H interstitial at the (111) twin boundary of MnP-type NiSi, with 0.88 solute atoms per square nanometre by RPBE (remark: not checked against measurements) → segregation energy from the same sort of site in bulk NiSi (negative if bound) (most stable site) -0.71 eV